Relaxed structures from a DFT study of Co at the coincidence interface of Mo(110) with two sheets of graphene

They can include metastable forms and reference structures, such as a clean host or a free molecule. Learned potentials proposed many of the starting structures, and made any amorphous part.

A periodic cell (1 Co and 127 Mo atoms, net moment 2.5 μB), relaxed in r2SCAN+rVV10:
128
Lattice="12.5754 0 0 0 12.5754 0 0 0 12.5754" pbc="T T T"
Co 0 0.001 0
Mo 3.106 0.001 0
Mo 6.287 0.001 0
Mo 9.469 0 0
Mo 0 3.108 -0.001
Mo 3.142 3.143 -0.001
Mo 6.287 3.143 -0.001
Mo 9.433 3.142 0
Mo 0 6.288 0
Mo 3.143 6.288 -0.001
Mo 6.287 6.288 0
Mo 9.432 6.288 0
Mo 3.142 9.435 0
Mo 6.288 9.434 0
Mo 9.433 9.434 0
Mo -0.001 9.469 0
Mo 1.569 1.571 1.57
Mo 4.713 1.572 1.57
Mo 7.86 1.571 1.571
Mo 11.004 1.572 1.57
Mo 1.57 4.715 1.57
Mo 4.714 4.715 1.571
Mo 7.861 4.715 1.57
Mo 11.005 4.715 1.57
Mo 1.57 7.862 1.57
Mo 4.714 7.862 1.571
Mo 7.861 7.862 1.57
Mo 11.004 7.861 1.57
Mo 1.57 11.006 1.57
Mo 4.714 11.006 1.57
Mo 7.86 11.005 1.57
Mo 11.003 11.004 1.571
Mo -0.001 0.001 3.105
Mo 3.141 0.001 3.142
Mo 6.287 0.001 3.141
Mo 9.433 0.001 3.141
Mo 0 3.142 3.141
Mo 3.144 3.144 3.143
Mo 6.287 3.144 3.143
Mo 9.431 3.145 3.144
Mo 0 6.288 3.142
Mo 3.143 6.288 3.142
Mo 6.287 6.288 3.145
Mo 9.432 6.288 3.143
Mo 0 9.435 3.141
Mo 3.144 9.432 3.143
Mo 6.287 9.433 3.143
Mo 9.431 9.433 3.144
Mo 1.57 1.572 4.714
Mo 4.714 1.571 4.714
Mo 7.861 1.571 4.714
Mo 11.005 1.571 4.714
Mo 1.57 4.715 4.714
Mo 4.715 4.716 4.715
Mo 7.86 4.716 4.715
Mo 11.004 4.715 4.714
Mo 1.571 7.862 4.713
Mo 4.715 7.861 4.715
Mo 7.86 7.861 4.715
Mo 11.004 7.861 4.713
Mo 1.57 11.005 4.714
Mo 4.714 11.005 4.714
Mo 7.861 11.005 4.714
Mo 11.005 11.005 4.714
Mo 0 0.001 6.287
Mo 3.141 0.001 6.288
Mo 6.287 0.001 6.287
Mo 9.434 0.001 6.287
Mo 0 3.143 6.287
Mo 3.143 3.144 6.287
Mo 6.287 3.147 6.287
Mo 9.432 3.144 6.287
Mo 0 6.288 6.287
Mo 3.146 6.288 6.287
Mo 6.287 6.288 6.287
Mo 9.428 6.288 6.288
Mo 0 9.434 6.287
Mo 3.143 9.433 6.287
Mo 6.288 9.43 6.287
Mo 9.432 9.433 6.287
Mo 1.57 1.571 7.86
Mo 4.714 1.571 7.861
Mo 7.861 1.571 7.861
Mo 11.005 1.571 7.86
Mo 1.57 4.715 7.861
Mo 4.715 4.715 7.86
Mo 7.86 4.715 7.86
Mo 11.004 4.714 7.861
Mo 1.57 7.861 7.861
Mo 4.715 7.861 7.86
Mo 7.86 7.86 7.86
Mo 11.004 7.862 7.861
Mo 1.57 11.005 7.861
Mo 4.714 11.005 7.861
Mo 7.861 11.005 7.861
Mo 11.005 11.005 7.861
Mo 3.142 0.001 9.433
Mo 6.288 0.001 9.434
Mo 9.433 0.001 9.433
Mo 0 3.142 9.433
Mo 3.143 3.144 9.431
Mo 6.287 3.144 9.432
Mo 9.431 3.144 9.431
Mo -0.001 6.288 9.433
Mo 3.143 6.288 9.431
Mo 6.287 6.288 9.429
Mo 9.432 6.288 9.432
Mo -0.001 9.434 9.434
Mo 3.143 9.432 9.43
Mo 6.287 9.433 9.432
Mo 9.431 9.432 9.431
Mo 0.001 0.001 9.47
Mo 1.571 1.572 11.004
Mo 4.714 1.571 11.004
Mo 7.861 1.57 11.005
Mo 11.004 1.57 11.005
Mo 1.571 4.715 11.004
Mo 4.714 4.715 11.004
Mo 7.861 4.715 11.004
Mo 11.004 4.715 11.004
Mo 1.57 7.861 11.005
Mo 4.714 7.862 11.004
Mo 7.861 7.861 11.004
Mo 11.004 7.861 11.004
Mo 1.57 11.004 11.005
Mo 4.715 11.005 11.004
Mo 7.861 11.005 11.004
Mo 11.005 11.006 11.005

A periodic cell (1 Co and 128 Mo atoms), relaxed in r2SCAN+rVV10:
129
Lattice="12.5754 0 0 0 12.5754 0 0 0 12.5754" pbc="T T T"
Mo 3.133 0.026 0.009
Mo 6.282 0.005 0.008
Mo 9.422 0.001 0.008
Mo 12.566 0.009 0.008
Mo 6.273 3.059 0.011
Mo 9.438 3.137 0.008
Mo 0 3.152 0.008
Mo 3.147 3.168 0.009
Mo 3.049 6.301 0.01
Mo 9.519 6.305 0.008
Mo 12.57 6.292 0.008
Mo 5.788 6.778 0.013
Mo 9.406 9.43 0.008
Mo 12.55 9.442 0.008
Mo 3.093 9.483 0.009
Mo 6.274 9.524 0.009
Mo 7.866 1.549 1.589
Mo 1.575 1.587 1.579
Mo 4.712 1.579 1.581
Mo 11.008 1.567 1.574
Mo 1.574 4.723 1.584
Mo 4.734 4.736 1.584
Mo 11.025 4.71 1.59
Mo 7.838 7.842 1.582
Mo 1.531 7.879 1.59
Mo 10.996 7.864 1.582
Mo 1.551 11.025 1.58
Mo 4.698 11.043 1.589
Mo 7.853 11 1.583
Mo 10.989 11.001 1.58
Mo 4.577 7.999 1.707
Mo 7.995 4.578 1.897
Mo 3.153 3.162 3.147
Mo 9.414 9.421 3.147
Mo 3.131 0.021 3.158
Mo 6.281 0.005 3.157
Mo 12.569 0.006 3.151
Mo 0.014 3.146 3.155
Mo 6.276 3.12 3.196
Mo 9.491 3.084 3.215
Mo 3.117 6.292 3.169
Mo 6.269 6.308 3.154
Mo 9.456 6.298 3.193
Mo 12.572 6.294 3.156
Mo 12.553 9.442 3.158
Mo 3.104 9.471 3.186
Mo 6.283 9.459 3.168
Mo 9.429 12.561 3.155
Mo 1.573 1.577 4.724
Mo 4.707 1.575 4.726
Mo 7.861 1.555 4.738
Mo 11.017 1.558 4.729
Mo 1.574 4.719 4.727
Mo 4.715 4.727 4.73
Mo 11.019 4.715 4.738
Mo 1.558 7.867 4.733
Mo 4.704 7.872 4.74
Mo 7.848 7.86 4.729
Mo 10.999 7.868 4.726
Mo 1.559 11.016 4.726
Mo 4.709 11.017 4.732
Mo 7.857 11 4.726
Mo 10.997 11.003 4.724
Mo 7.859 4.717 4.785
Mo 3.138 0.014 6.296
Mo 6.28 0 6.297
Mo 12.572 0.003 6.296
Mo 0.013 3.146 6.295
Mo 6.279 3.14 6.297
Mo 9.445 3.13 6.294
Mo 3.144 3.156 6.297
Mo 0 6.294 6.296
Mo 3.137 6.298 6.298
Mo 6.277 6.298 6.297
Mo 9.434 6.295 6.295
Mo 3.129 9.446 6.297
Mo 6.277 9.438 6.297
Mo 9.419 9.431 6.296
Mo 12.56 9.438 6.296
Mo 9.428 12.563 6.296
Mo 7.859 4.716 7.806
Mo 1.574 1.577 7.868
Mo 4.707 1.575 7.866
Mo 7.86 1.554 7.852
Mo 11.018 1.557 7.861
Mo 1.576 4.719 7.866
Mo 4.716 4.728 7.863
Mo 11.02 4.714 7.851
Mo 1.559 7.866 7.86
Mo 4.704 7.871 7.853
Mo 7.848 7.859 7.863
Mo 11 7.867 7.865
Mo 1.559 11.015 7.867
Mo 4.709 11.017 7.861
Mo 7.856 10.999 7.865
Mo 10.998 11.001 7.868
Mo 3.132 0.021 9.436
Mo 6.281 0.002 9.436
Mo 12.57 0.006 9.441
Mo 0.015 3.146 9.436
Mo 6.275 3.117 9.398
Mo 9.495 3.08 9.372
Mo 3.154 3.161 9.446
Mo 3.118 6.291 9.427
Mo 6.268 6.305 9.442
Mo 9.457 6.3 9.396
Mo 12.572 6.295 9.436
Mo 9.414 9.421 9.445
Mo 12.554 9.444 9.435
Mo 3.105 9.47 9.407
Mo 6.283 9.457 9.426
Mo 9.429 12.56 9.436
Mo 8.002 4.573 10.685
Mo 4.577 7.999 10.89
Mo 7.864 1.548 11.002
Mo 1.575 1.586 11.012
Mo 4.711 1.579 11.011
Mo 11.009 1.565 11.017
Mo 1.573 4.722 11.008
Mo 4.734 4.737 11.01
Mo 11.026 4.71 11
Mo 7.838 7.838 11.01
Mo 1.532 7.878 11.003
Mo 10.995 7.863 11.011
Mo 1.551 11.023 11.013
Mo 4.697 11.042 11.003
Mo 7.853 10.999 11.008
Mo 10.988 10.999 11.012
Co 7.262 5.322 12.573

A periodic cell (88 C, 1 Co and 95 Mo atoms, net moment 1.8 μB), relaxed in r2SCAN+rVV10 with the first 60 atoms held:
184
Lattice="1.8149 10.2666 0 -9.9819 5.1333 0 1.5356 -0.8638 19.158" pbc="T T T"
C -5.473 10.73 13.515
C -4.086 11.024 13.556
C -4.894 8.398 13.664
C -3.52 8.694 13.7
C -5.863 9.403 13.68
C -3.122 10.023 13.72
C -6.438 11.729 13.681
C -6.036 13.057 13.738
C -4.665 13.352 13.743
C -3.699 12.345 13.768
C -5.284 7.086 13.942
C -6.088 4.4 14.004
C 2.191 6.304 14.019
C -2.564 7.698 13.98
C -7.204 9.109 14.049
C -6.99 14.052 14.034
C -4.173 2.376 14.132
C -4.732 4.732 14.127
C -8.411 5.111 14.133
C -7.046 5.419 14.098
C -4.325 6.07 14.054
C -2.96 6.374 14.087
C -6.639 6.76 14.107
C -1.772 10.313 14.091
C 1.794 4.966 14.169
C 1.209 7.289 14.19
C -7.604 7.77 14.231
C -1.184 7.99 14.183
C 1.611 8.627 14.218
C -0.783 9.33 14.216
C 0.599 0.989 14.321
C -1.795 1.696 14.327
C 0.995 2.318 14.279
C -3.769 3.719 14.279
C -2.386 4.034 14.284
C 0.403 4.657 14.289
C -1.989 5.363 14.285
C -0.193 6.996 14.263
C 0.618 9.624 14.3
C -1.373 11.651 14.26
C -0.797 0.695 14.408
C -1.396 3.029 14.396
C 0.005 3.324 14.389
C -0.593 5.658 14.356
Mo -6.158 7.075 16.447
Mo 1.085 1.962 16.542
Mo -7.962 4.524 16.469
Mo -5.227 4.489 16.457
Mo -2.489 4.467 16.54
Mo -3.43 7.044 16.461
Mo 2.043 7.047 16.482
Mo -0.707 7.073 16.534
Mo -7.042 9.609 16.457
Mo -4.327 9.641 16.536
Mo -1.64 9.649 16.503
Mo 1.114 9.608 16.546
Mo -5.235 12.199 16.531
Mo -2.529 12.222 16.48
Mo -1.604 1.899 16.568
Mo 0.206 4.518 16.552
Mo -0.415 2.794 1.748
Mo -9.496 5.36 1.742
Mo -6.781 5.365 1.738
Mo -4.059 5.37 1.742
Mo -7.681 7.926 1.732
Mo -4.966 7.937 1.737
Mo 0.486 7.933 1.747
Mo -8.586 10.497 1.744
Mo -5.872 10.498 1.734
Mo -3.146 10.492 1.748
Mo -6.776 13.063 1.737
Mo -4.059 13.063 1.742
Mo -3.148 2.797 1.756
Mo -1.321 5.362 1.752
Mo -2.231 7.925 1.751
Mo -0.422 10.495 1.752
Mo -1.326 1.514 3.978
Mo -7.685 4.085 3.963
Mo -4.961 4.082 3.964
Mo -2.236 4.083 3.979
Mo 0.486 4.081 3.975
Mo -8.589 6.648 3.97
Mo -3.142 6.643 3.971
Mo -0.423 6.648 3.981
Mo -5.873 6.651 3.964
Mo -6.78 9.216 3.956
Mo -4.048 9.209 3.959
Mo -1.328 9.212 3.984
Mo 1.399 9.214 3.982
Mo -7.691 11.787 3.964
Mo -4.96 11.783 3.962
Mo -2.231 11.781 3.966
Mo -5.88 10.492 6.144
Mo 0.499 0.227 6.214
Mo -3.135 2.815 6.197
Mo -0.425 2.784 6.222
Mo -6.773 5.359 6.193
Mo -4.058 5.375 6.199
Mo -1.341 5.364 6.231
Mo 1.365 5.355 6.194
Mo -7.707 7.911 6.197
Mo -4.965 7.927 6.161
Mo -2.239 7.921 6.217
Mo 0.486 7.937 6.225
Mo -3.151 10.52 6.184
Mo -0.407 10.501 6.208
Mo -6.749 13.053 6.191
Mo -4.028 13.084 6.181
Co -4.943 11.817 8.22
Mo -1.331 1.508 8.332
Mo -2.232 4.072 8.344
Mo -5.871 6.642 8.325
Mo -6.774 9.216 8.307
Mo -4.091 9.243 8.294
Mo -7.639 11.748 8.302
Mo -7.696 4.093 8.36
Mo -4.933 4.053 8.35
Mo 0.481 4.11 8.422
Mo -8.598 6.664 8.416
Mo -3.144 6.666 8.408
Mo -0.389 6.657 8.422
Mo -1.346 9.247 8.378
Mo 1.382 9.198 8.389
Mo -2.224 11.769 8.351
C -6.521 10.574 10.344
C -5.111 10.873 10.258
C -4.707 12.215 10.296
C -5.922 8.242 10.482
C -4.524 8.548 10.531
C -6.917 9.239 10.548
C -4.123 9.874 10.465
C -2.728 10.184 10.467
C -7.497 11.583 10.527
C -3.31 12.521 10.49
C -7.101 12.922 10.507
C -5.709 13.214 10.463
C -7.13 4.269 10.63
C -5.731 4.571 10.643
C 1.103 6.122 10.607
C -6.325 6.902 10.615
C -4.74 3.585 10.731
C -5.331 5.912 10.664
C 0.142 7.137 10.726
C -3.545 7.533 10.689
C -2.172 7.832 10.72
C -1.763 9.17 10.669
C -2.329 11.524 10.654
C 0.7 4.787 10.834
C -8.116 5.271 10.823
C -3.94 6.207 10.791
C -7.718 6.605 10.797
C 0.555 8.48 10.773
C 1.915 8.794 10.784
C -8.299 8.928 10.751
C -0.407 9.499 10.841
C -1.215 6.811 10.866
C 0.501 -0.159 11.03
C 1.288 2.464 10.969
C -2.805 1.552 11.056
C -3.383 3.877 11.081
C -2.983 5.207 11.088
C -0.021 10.813 11.128
C -0.643 4.499 11.203
C -1.612 5.505 11.166
C -0.46 0.836 11.261
C -0.061 2.171 11.307
C -2.422 2.875 11.279
C -1.037 3.173 11.386
Mo -6.164 3.216 18.65
Mo -7.05 5.779 18.645
Mo -4.333 5.791 18.636
Mo -5.224 8.354 18.644
Mo 0.212 0.648 18.712
Mo -3.447 3.212 18.683
Mo -0.699 3.216 18.721
Mo 2.047 3.225 18.674
Mo -1.61 5.784 18.704
Mo 1.134 5.792 18.68
Mo -2.513 8.339 18.673
Mo 0.205 8.345 18.685
Mo 2.923 8.354 18.675
Mo -6.144 10.93 18.654
Mo -3.434 10.904 18.666
Mo -0.722 10.903 18.691

A periodic cell (88 C, 1 Co and 95 Mo atoms, net moment 1.6 μB), relaxed in r2SCAN+rVV10 with the first 60 atoms held:
184
Lattice="1.8149 10.2666 0 -9.9819 5.1333 0 1.5356 -0.8638 19.158" pbc="T T T"
C -5.473 10.73 13.515
C -4.086 11.024 13.556
C -4.894 8.398 13.664
C -3.52 8.694 13.7
C -5.863 9.403 13.68
C -3.122 10.023 13.72
C -6.438 11.729 13.681
C -6.036 13.057 13.738
C -4.665 13.352 13.743
C -3.699 12.345 13.768
C -5.284 7.086 13.942
C -6.088 4.4 14.004
C 2.191 6.304 14.019
C -2.564 7.698 13.98
C -7.204 9.109 14.049
C -6.99 14.052 14.034
C -4.173 2.376 14.132
C -4.732 4.732 14.127
C -8.411 5.111 14.133
C -7.046 5.419 14.098
C -4.325 6.07 14.054
C -2.96 6.374 14.087
C -6.639 6.76 14.107
C -1.772 10.313 14.091
C 1.794 4.966 14.169
C 1.209 7.289 14.19
C -7.604 7.77 14.231
C -1.184 7.99 14.183
C 1.611 8.627 14.218
C -0.783 9.33 14.216
C 0.599 0.989 14.321
C -1.795 1.696 14.327
C 0.995 2.318 14.279
C -3.769 3.719 14.279
C -2.386 4.034 14.284
C 0.403 4.657 14.289
C -1.989 5.363 14.285
C -0.193 6.996 14.263
C 0.618 9.624 14.3
C -1.373 11.651 14.26
C -0.797 0.695 14.408
C -1.396 3.029 14.396
C 0.005 3.324 14.389
C -0.593 5.658 14.356
Mo -6.158 7.075 16.447
Mo 1.085 1.962 16.542
Mo -7.962 4.524 16.469
Mo -5.227 4.489 16.457
Mo -2.489 4.467 16.54
Mo -3.43 7.044 16.461
Mo 2.043 7.047 16.482
Mo -0.707 7.073 16.534
Mo -7.042 9.609 16.457
Mo -4.327 9.641 16.536
Mo -1.64 9.649 16.503
Mo 1.114 9.608 16.546
Mo -5.235 12.199 16.531
Mo -2.529 12.222 16.48
Mo -1.604 1.899 16.568
Mo 0.206 4.518 16.552
Mo -0.413 2.795 1.747
Mo -9.495 5.363 1.743
Mo -6.782 5.37 1.733
Mo -4.06 5.373 1.745
Mo -7.68 7.93 1.734
Mo -4.965 7.939 1.737
Mo 0.49 7.931 1.748
Mo -8.588 10.502 1.742
Mo -5.872 10.499 1.735
Mo -3.146 10.494 1.748
Mo -6.779 13.066 1.736
Mo -4.059 13.063 1.743
Mo -3.147 2.802 1.751
Mo -1.321 5.366 1.752
Mo -2.234 7.927 1.751
Mo -0.425 10.498 1.753
Mo -1.331 1.518 3.978
Mo -7.68 4.088 3.964
Mo -4.96 4.09 3.966
Mo -2.234 4.085 3.974
Mo 0.483 4.085 3.972
Mo -3.138 6.648 3.969
Mo -8.59 6.651 3.971
Mo -5.872 6.657 3.957
Mo -0.425 6.655 3.986
Mo -6.784 9.22 3.959
Mo -4.048 9.213 3.967
Mo -1.319 9.212 3.973
Mo 1.393 9.222 3.974
Mo -7.681 11.786 3.979
Mo -4.963 11.79 3.955
Mo -2.236 11.782 3.967
Mo 0.492 0.228 6.21
Mo -3.135 2.825 6.201
Mo -0.42 2.792 6.222
Mo -6.779 5.367 6.193
Mo -4.061 5.381 6.187
Mo -1.345 5.367 6.229
Mo 1.366 5.366 6.196
Mo -7.708 7.924 6.191
Mo -4.967 7.923 6.161
Mo -2.258 7.946 6.234
Mo 0.484 7.944 6.23
Mo -5.841 10.486 6.168
Mo -3.116 10.516 6.173
Mo -0.407 10.511 6.206
Mo -6.77 13.076 6.175
Mo -4.034 13.079 6.177
Co -4.102 9.233 8.224
Mo -1.334 1.508 8.332
Mo -4.929 4.083 8.346
Mo -2.235 4.07 8.334
Mo -5.865 6.671 8.317
Mo -6.783 9.208 8.279
Mo -7.647 11.766 8.326
Mo -4.954 11.803 8.3
Mo -7.682 4.117 8.37
Mo 0.484 4.114 8.42
Mo -8.606 6.67 8.413
Mo -3.138 6.683 8.395
Mo -0.399 6.652 8.423
Mo 1.384 9.199 8.393
Mo -1.354 9.257 8.366
Mo -2.238 11.763 8.378
C -4.495 8.508 10.286
C -4.094 9.851 10.265
C -5.904 8.209 10.381
C -2.696 10.167 10.411
C -6.494 10.55 10.394
C -5.094 10.852 10.412
C -6.895 9.211 10.514
C -4.696 12.173 10.541
C -5.692 13.182 10.541
C -7.111 4.247 10.64
C -5.309 5.886 10.64
C 1.125 6.097 10.622
C -6.302 6.876 10.589
C -3.523 7.505 10.567
C -2.149 7.807 10.594
C -1.744 9.149 10.617
C -7.48 11.554 10.572
C -3.299 12.489 10.58
C -7.086 12.893 10.589
C -5.709 4.545 10.651
C -3.916 6.185 10.747
C 0.164 7.116 10.721
C -8.28 8.902 10.724
C -2.309 11.496 10.691
C -4.718 3.56 10.755
C 0.72 4.759 10.824
C -8.097 5.246 10.812
C -7.696 6.581 10.773
C -1.195 6.783 10.797
C 0.573 8.456 10.801
C 1.933 8.766 10.838
C -0.389 9.476 10.839
C 1.307 2.438 10.944
C 0.52 -0.182 11.046
C -2.787 1.526 11.087
C -3.362 3.857 11.101
C -2.962 5.188 11.082
C -1.592 5.482 11.136
C -0.003 10.787 11.144
C -0.625 4.475 11.19
C -0.441 0.811 11.271
C -0.041 2.148 11.299
C -2.404 2.852 11.304
C -1.017 3.15 11.388
Mo -7.051 5.78 18.642
Mo -4.332 5.792 18.639
Mo -5.224 8.355 18.644
Mo 0.213 0.649 18.71
Mo -6.163 3.216 18.652
Mo -3.448 3.213 18.68
Mo -0.7 3.217 18.724
Mo 2.048 3.227 18.677
Mo -1.61 5.785 18.703
Mo 1.133 5.793 18.679
Mo -2.512 8.34 18.674
Mo 0.205 8.346 18.686
Mo 2.922 8.354 18.675
Mo -6.144 10.931 18.654
Mo -3.435 10.904 18.666
Mo -0.723 10.905 18.69

A periodic cell (88 C, 1 Co and 95 Mo atoms, net moment 1.9 μB), relaxed in r2SCAN+rVV10 with the first 60 atoms held:
184
Lattice="1.8149 10.2666 0 -9.9819 5.1333 0 1.5356 -0.8638 19.158" pbc="T T T"
C -5.473 10.73 13.515
C -4.086 11.024 13.556
C -4.894 8.398 13.664
C -3.52 8.694 13.7
C -5.863 9.403 13.68
C -3.122 10.023 13.72
C -6.438 11.729 13.681
C -6.036 13.057 13.738
C -4.665 13.352 13.743
C -3.699 12.345 13.768
C -5.284 7.086 13.942
C -6.088 4.4 14.004
C 2.191 6.304 14.019
C -2.564 7.698 13.98
C -7.204 9.109 14.049
C -6.99 14.052 14.034
C -4.173 2.376 14.132
C -4.732 4.732 14.127
C -8.411 5.111 14.133
C -7.046 5.419 14.098
C -4.325 6.07 14.054
C -2.96 6.374 14.087
C -6.639 6.76 14.107
C -1.772 10.313 14.091
C 1.794 4.966 14.169
C 1.209 7.289 14.19
C -7.604 7.77 14.231
C -1.184 7.99 14.183
C 1.611 8.627 14.218
C -0.783 9.33 14.216
C 0.599 0.989 14.321
C -1.795 1.696 14.327
C 0.995 2.318 14.279
C -3.769 3.719 14.279
C -2.386 4.034 14.284
C 0.403 4.657 14.289
C -1.989 5.363 14.285
C -0.193 6.996 14.263
C 0.618 9.624 14.3
C -1.373 11.651 14.26
C -0.797 0.695 14.408
C -1.396 3.029 14.396
C 0.005 3.324 14.389
C -0.593 5.658 14.356
Mo -6.158 7.075 16.447
Mo 1.085 1.962 16.542
Mo -7.962 4.524 16.469
Mo -5.227 4.489 16.457
Mo -2.489 4.467 16.54
Mo -3.43 7.044 16.461
Mo 2.043 7.047 16.482
Mo -0.707 7.073 16.534
Mo -7.042 9.609 16.457
Mo -4.327 9.641 16.536
Mo -1.64 9.649 16.503
Mo 1.114 9.608 16.546
Mo -5.235 12.199 16.531
Mo -2.529 12.222 16.48
Mo -1.604 1.899 16.568
Mo 0.206 4.518 16.552
Mo -0.41 2.797 1.747
Mo -9.491 5.362 1.736
Mo -6.778 5.376 1.735
Mo -4.052 5.374 1.745
Mo -7.675 7.933 1.732
Mo -4.96 7.94 1.738
Mo -2.225 7.927 1.749
Mo 0.491 7.932 1.746
Mo -8.582 10.501 1.741
Mo -5.868 10.5 1.734
Mo -3.142 10.497 1.748
Mo -0.421 10.501 1.75
Mo -6.771 13.066 1.735
Mo -4.053 13.07 1.738
Mo -3.142 2.801 1.754
Mo -1.321 5.368 1.753
Mo -4.953 11.787 3.949
Mo -1.318 1.52 3.977
Mo -7.676 4.089 3.961
Mo -4.956 4.093 3.962
Mo -2.226 4.088 3.976
Mo 0.49 4.087 3.968
Mo -8.584 6.658 3.966
Mo -5.864 6.656 3.958
Mo -3.14 6.654 3.982
Mo -0.41 6.651 3.985
Mo -6.774 9.221 3.966
Mo -4.037 9.215 3.958
Mo -1.314 9.214 3.975
Mo 1.399 9.225 3.968
Mo -7.682 11.792 3.965
Mo -2.227 11.789 3.97
Mo -5.851 10.512 6.143
Mo 0.5 0.226 6.204
Mo -3.127 2.826 6.201
Mo -0.416 2.789 6.21
Mo 1.401 5.349 6.209
Mo -6.774 5.381 6.186
Mo -4.053 5.382 6.195
Mo -1.33 5.369 6.222
Mo -7.704 7.922 6.199
Mo -2.226 7.931 6.217
Mo 0.499 7.943 6.231
Mo -4.974 7.956 6.18
Mo -3.11 10.521 6.171
Mo -0.397 10.505 6.214
Mo -6.765 13.075 6.159
Mo -4.023 13.099 6.175
Co -6.778 9.19 8.237
Mo -1.325 1.517 8.326
Mo -7.68 4.118 8.336
Mo -2.22 4.082 8.325
Mo -5.852 6.657 8.326
Mo -4.077 9.276 8.281
Mo -7.626 11.762 8.32
Mo -4.95 11.822 8.289
Mo -4.936 4.087 8.374
Mo 0.487 4.114 8.402
Mo -0.401 6.632 8.418
Mo -8.607 6.683 8.382
Mo -3.128 6.679 8.389
Mo -1.35 9.228 8.394
Mo 1.396 9.187 8.393
Mo -2.208 11.774 8.38
C -6.938 8.998 10.334
C -6.527 10.341 10.307
C -5.926 7.997 10.398
C -5.117 10.63 10.36
C -4.528 8.294 10.461
C -4.13 9.624 10.501
C -2.739 9.946 10.535
C -7.506 11.338 10.533
C -4.717 11.963 10.514
C -5.714 12.966 10.478
C -7.129 4.037 10.596
C -5.325 5.67 10.644
C 1.09 5.889 10.562
C -6.323 6.67 10.576
C -8.317 8.688 10.607
C -3.324 12.275 10.628
C -7.111 12.671 10.566
C -5.727 4.331 10.666
C -8.117 5.031 10.74
C -7.719 6.371 10.7
C 0.132 6.908 10.726
C -3.551 7.287 10.688
C -2.183 7.596 10.716
C -1.773 8.938 10.694
C -2.334 11.287 10.73
C -4.74 3.345 10.804
C 0.69 4.55 10.758
C -3.943 5.963 10.826
C 0.542 8.245 10.815
C 1.907 8.548 10.808
C 1.281 2.226 10.85
C -1.225 6.576 10.855
C -0.417 9.265 10.89
C 2.308 9.87 10.961
C -2.989 4.969 11.13
C -1.617 5.266 11.147
C -0.996 11.58 11.129
C -0.463 0.6 11.227
C -0.064 1.934 11.226
C -3.388 3.638 11.158
C -0.647 4.259 11.151
C -0.028 10.574 11.184
C -2.424 2.639 11.333
C -1.034 2.936 11.358
Mo -6.163 3.217 18.646
Mo -7.049 5.78 18.643
Mo -4.33 5.793 18.639
Mo -5.222 8.354 18.644
Mo 0.214 0.651 18.709
Mo -3.446 3.214 18.684
Mo -0.697 3.22 18.723
Mo 2.049 3.227 18.675
Mo -1.608 5.786 18.703
Mo 1.135 5.793 18.678
Mo -2.51 8.339 18.673
Mo 0.207 8.346 18.686
Mo 2.924 8.356 18.676
Mo -6.141 10.931 18.653
Mo -3.432 10.904 18.665
Mo -0.72 10.905 18.689
